{"compound": "amorphous InGaZnO4", "system": "O atom (bonded to 3 Ga; 2.68 Å from the defect) at an O vacancy holding one H (charge -1; as H on metal; the missing O was bonded to 1 In, 2 Ga and 1 Zn; nearest metals Zn at 1.8 Å, Ga at 2.2 Å, Ga at 2.4 Å, In at 2.5 Å and Ga at 2.9 Å)", "method": "DFT (r2SCAN)", "remark": "not checked against measurements; a learned potential made the glass; it may ionize in a larger cell; metals trap two of the electrons, and in HSE06 such forms are almost never as stable as charge +1; includes a lasting rearrangement of the glass; without the cell's charged background, about 0.2 eV higher per unit of positive charge; with the core hole its sign may differ", "O 1s binding energy shift in the initial-state approximation, relative to the O mean in the pristine film [eV]": -0.15, "O 1s binding energy shift in the initial-state approximation, relative to the same atom without the defect [eV]": -0.08}
{"compound": "Si(100)-(2×1):Cl with Cl–Si–Si–Cl dimers", "system": "surface Si atom (bonded to 3 Si, and to I of the adsorbate; 1.9 Å below the adsorbate-free surface's top heavy atom) beside reacted SiH2I2 (split into ClH2ISi (with Cl from the slab, with no bond to the surface) and I (on Si)), coverage = 0.85/nm2", "method": "r2SCAN on r2SCAN+rVV10 geometries", "remark": "other products may be lower", "ground-state Bader charge of Si [e]": 0.43, "Bader charge of Si with the core hole (hole charge included) [e]": -0.94}
{"compound": "4H-SiC", "space_group": "P63mc", "system": "Au on C's site, 4H polytype, hexagonal (h) C site, charge +1, no free-carrier scattering, 1e20 defects/cm³, averaged over directions", "method": "r2SCAN + T-matrix and Boltzmann transport", "remark": "this method missed its lab check on dopants that give free carriers; the defect's scattering is probably a little low", "kL (T = 300 K, boundary scattering length 20 nm) [W/m·K]": 21.7, "kL (T = 300 K, boundary scattering length 100 nm) [W/m·K]": 39.9, "kL (T = 300 K, boundary scattering length 1000 nm) [W/m·K]": 55.4}
{"compound": "ferroelectric orthorhombic hafnium(IV) oxide", "system": "aluminum hopping between interstitial positions, path: the lowest for long-range travel along one line, charge +1", "method": "hybrid DFT (HSE06)", "remark": "not checked against measurements", "migration barrier [eV]": 2.19, "migration volume (positive if pressure raises the barrier) [Å3]": 6.8, "slope of migration energy vs. tensile biaxial strain in the (001) plane [meV/%]": -150, "dE_m/dε (uniaxial stress ∥ [100], tensile ε > 0) [meV/%]": -142}
{"compound": "third transition state in the aqueous cleavage of the Si-Si bond of SiH2(SiH3)-SiH3 (a cluster model of silicon) by OH⁻ with N(CH3)4⁺", "system": "3 further explicit waters, etchant at 1 mol/L, its parts already together, associative path; at this point: H transfer", "method": "B3LYP-D4/C-PCM", "interatomic distance r(Si-Si) for the bond to the departing group [Å]": 4.073, "absolute value of the imaginary frequency [cm^-1]": 812}
{"compound": "beta-trisilicon tetranitride", "system": "silicon self-interstitial (Si(i)), charge -3, spin 1/2, about C3h symmetry, nucleus: Si with 3 Si at 2.34 Å, part of the defect and with the most spin", "method": "PBEsol on HSE06 geometries", "remark": "the isotropic part lacks core polarization", "²⁹Si Fermi contact term [MHz]": -44.2, "²⁹Si anisotropic hyperfine parameter b (with A∥ = a + 2b) [MHz]": -67.0}
{"compound": "reaction GeH3(NiPr2)(g) + e⁻ → GeH2(NiPr2)⁻(g) + H(g)", "method": "ωB97M-V//ωB97X-D3(BJ)", "remark": "not checked against measurements", "thermochemical reaction threshold ΔE(0 K) [eV]": 1.78}
{"compound": "the gas-phase dissociative ionization e⁻ + GeMeBr → GeBr + CH3⁺ + 2 e⁻", "method": "ωB97M-V//ωB97X-D3(BJ)", "remark": "not checked against measurements", "thermochemical reaction threshold ΔE(0 K) [eV]": 12.42}
{"compound": "aqueous [Pb(H2O)6]²⁺", "system": "distorted pentagonal pyramidal, singlet", "method": "ωB97M-V/SMD//B3LYP-D4 with no outer waters", "highest occupied molecular orbital (HOMO) energy [eV]": -10.929, "LUMO eigenvalue (state may have diffuse character) [eV]": 0.470, "implicit solvation energy [kJ mol⁻¹]": -942.1, "dipole moment μ about the centre of mass [D]": 7.43}
{"compound": "cubic CoSi2 (cobalt disilicide)", "space_group": "Fm-3m", "system": "fluorite, sheared on the (001) plane in the [110] direction, all other stresses relaxed to zero", "method": "DFT (r2SCAN)", "shear modulus G at small strain [GPa]": 104}
{"compound": "solid Ga(C3H9As)Cl3 (C3H9As has SMILES C[As](C)C)", "system": "molecular solid crystallizing in P21/m, primitive cell containing 2 formula units", "method": "rev-vdW-DF2", "remark": "this method missed its lab check on differences between like compounds; melting and decomposition are ignored; this method overstates metal-organics' vapor pressures, on average over tenfold; this functional's sublimation energies depend on the pseudopotentials", "log10 vapour pressure (Pa) at 25 °C": -3.4, "log10 vapour pressure (Pa) at 100 °C": 0.6, "log10 vapour pressure (Pa) at 150 °C": 2.4, "log10 vapour pressure (Pa) at 200 °C": 3.8, "sublimation point at 1 Torr [K]": 415}
{"compound": "Cl interstitial in amorphous In-Ga-Zn-O (In:Ga:Zn = 3:1:1)", "system": "three-coordinate chloride site when q = -1, r(In–Cl) = 2.60, 2.65 and 2.85 Å, EC − EF = 0, ½Cl2 reference state", "method": "DFT (r2SCAN)", "remark": "a learned potential made the glass; not checked against measurements; one site in one model", "defect formation energy E^f[X^q] for q = -1 [eV]": -0.51}
{"compound": "amorphous SiO2 surface carrying 4.1 × 10¹⁴ OH/cm²", "system": "band of the Si-O stretch of O bonded to Hf and Si (the lower in wavenumber of 2 such; one mode per cell) at the reacting site after the step O-H* + O-Hf(C5H5)(NMe2)2* → (O)2Hf(C5H5)(NMe2)* + HNMe2 (earlier: HfCp(NMe2)3 binds at O-H and loses NMe2 as HNMe2), lateral cell size 1.5 nm²", "method": "r2SCAN+rVV10", "remark": "one small patch, and a learned potential made the glass; the product may have lower forms", "average bond length for the stretching mode [Å]": 1.618, "Cartesian interatomic force constant along the bond [eV/Å²]": 25.1, "relative weight of the specified vibration in the band [%]": 50}
{"compound": "Nb", "space_group": "Im-3m", "system": "slip by [001] on (110)", "method": "DFT (r2SCAN)", "remark": "not checked against measurements", "unstable stacking fault energy γ_usf with relaxation only normal to the slip plane [mJ/m²]": 1377, "u_max/u_slip on the γ-line, with relaxation only perpendicular to the slip plane": 0.5, "maximum restoring stress, relaxation along the plane normal only [GPa]": 14.58}
{"compound": "gas-phase reaction CoCl2(tmeda) → CoCl(tmeda) + Cl", "system": "tmeda: tetramethylethylenediamine", "method": "a collision-limit estimate on r2SCAN-D4//PBE0-D3(BJ)", "remark": "not checked against measurements", "log10 of an upper bound on the high-pressure rate constant in s⁻¹ at 200 °C": -28.1, "log10 of an upper bound on the high-pressure rate constant in s⁻¹ at 300 °C": -20.2, "log10 of an upper bound on the high-pressure rate constant in s⁻¹ at 400 °C": -14.7}
{"compound": "β-ZrF4(100)", "system": "reaction Zr* + 4 F* + 3 Zn(C2H5)2(g) → Zr vacancy + ZrF(C2H5)3(g) + 3 ZnF(C2H5)(g) at a top Zr atom (originally bonded to 6 F), 1.54 nm² cell", "method": "rev-vdW-DF2//r2SCAN+rVV10", "remark": "r2SCAN+rVV10 missed its lab check on which materials etch", "ΔE_rxn per atom removed (overall reaction) [eV]": 6.22}